Calculated properties

Task: estimate the HSE06 on r²SCAN+rVV10 geometries result for the 180° (100) wall between ferroelectric domains of Pca21 orthorhombic Hf₀.₅Zr₀.₅O₂ (with the tetragonal pattern kept and the polar layers in register, cations ordered in planes that alternate along c, at +2% biaxial strain across the polar axis) (remark: not checked against measurements; the cell's two walls differ).
Answer: domain wall energy 139.4 mJ/m² and domain-wall migration barrier for a one-step shift of the whole wall, with O staying in its cation tetrahedron 97.0 mJ/m²

Task: estimate the LDA on r²SCAN+rVV10 geometries result for the 180° domain wall on (11-20) in wurtzite Ga0.625Sc0.375N (the armchair inversion boundary, one random arrangement of 240 sites) (remark: not checked against measurements).
Answer: domain wall energy 238 mJ/m² and mean domain-wall motion barrier (rigid planar wall, one step) 153 mJ/m²

Task: estimate the HSE06 on r²SCAN+rVV10 geometries result for the 180° wall between polar domains on the (112̄0) plane of wurtzite ZnO (armchair domain wall between opposite polarities, +2% biaxial strain transverse to the polar axis) (remark: not checked against measurements).
Answer: domain wall energy 147.4 mJ/m² and Peierls barrier of the domain wall per unit area 101.1 mJ/m²

Q: What does HSE06 on r²SCAN+rVV10 geometries give for the 180° domain wall on (21-30) in wurtzite GaN (an IDB* with a kink every 2½ cells, whose step moves those kinks, at -1% biaxial strain across the polar axis) (remark: not checked against measurements)?
A: The domain wall energy is 375 mJ/m² and the Peierls barrier of the domain wall per unit area is 225.4 mJ/m².

Task: estimate the HSE06 on r²SCAN+rVV10 geometries result for the 180° wall between polar domains on the (112̄0) plane of wurtzite Al₀.₈₃₃Mg₀.₀₈₃Zr₀.₀₈₃N (armchair polarity-inversion boundary, single sample of random alloy occupancy over 240 sites) (remark: not checked against measurements).
Answer: domain wall energy 250 mJ/m² and mean domain-wall motion barrier (rigid planar wall, one step) 228 mJ/m²

Q: What does r2SCAN give for the 180° domain wall on (010) in polar orthorhombic (Pca21) HfO2 (with the tetragonal pattern reversed and the polar layers in register, which is locally Pbca, at -2% biaxial strain across the polar axis) (remark: not checked against measurements)?
A: The domain wall energy is -69.7 mJ/m², the domain-wall migration barrier for a one-step shift of the whole wall, with O staying in its cation tetrahedron is 505.1 mJ/m² and the ΔP across the wall (O staying in its cation tetrahedron) is 117.5 μC cm⁻².

Task: estimate the LDA on r²SCAN+rVV10 geometries result for the 180° wall between polar domains on the (112̄0) plane of wurtzite Al₀.₉₅₈La₀.₀₄₂N (armchair polarity-inversion boundary, single sample of random alloy occupancy over 240 sites) (remark: not checked against measurements).
Answer: domain wall energy 277 mJ/m² and mean domain-wall motion barrier (rigid planar wall, one step) 275 mJ/m²

Q: What does LDA on r²SCAN+rVV10 geometries give for the 180° wall between polar domains on the (112̄0) plane of wurtzite Zn₀.₈₃₃Ca₀.₁₆₇O (armchair polarity-inversion boundary, single sample of random alloy occupancy over 240 sites) (remark: not checked against measurements)?
A: The domain wall energy is 179 mJ/m² and the mean domain-wall motion barrier (rigid planar wall, one step) is 118 mJ/m².

Task: estimate the r²SCAN+rVV10 result for the 180° wall between polar domains on the (213̄0) plane of wurtzite Al₀.₆₆₇Y₀.₃₃₃N (kinked IDB*, kink spacing 2½ cells, migrating by kink motion, single random configuration of 216 sites) (remark: not checked against measurements).
Answer: domain wall energy 219 mJ/m²

Task: estimate the HSE06 on r²SCAN+rVV10 geometries result for the 180° wall between polar domains on the (213̄0) plane of wurtzite Al₀.₉₁₇Sc₀.₀₈₃N (kinked IDB*, kink spacing 2½ cells, migrating by kink motion, single random configuration of 216 sites) (remark: not checked against measurements).
Answer: domain wall energy 247 mJ/m²

Q: What does LDA on r²SCAN+rVV10 geometries give for the 180° wall between polar domains on the (101̄0) plane of wurtzite AlP (IDB* zigzag inversion domain boundary, +3% biaxial strain perpendicular to the c axis) (remark: not checked against measurements)?
A: The domain wall energy is 164.6 mJ/m² and the Peierls barrier of the domain wall per unit area is 358.4 mJ/m².

Q: What does HSE06 on r²SCAN+rVV10 geometries give for the 180° domain wall on (010) in polar orthorhombic (Pca21) ZrO2 (with the tetragonal pattern reversed and the polar layers in register, which is locally Pbca, strained across the polar axis by 0% along a and -1.5% along b) (remark: not checked against measurements)?
A: The domain wall energy is -17.5 mJ/m² and the domain-wall migration barrier for a one-step shift of the whole wall, with O staying in its cation tetrahedron is 453.5 mJ/m².